DFT results

Ta2Ir2InSb in I-42d (wavelength: 365) was studied in hybrid DFT (HSE06), where its n(365 nm, HSE06) equals 4.49 and its optical birefringence at a wavelength of 365 nm based on the HSE06 electronic structure equals 0.099.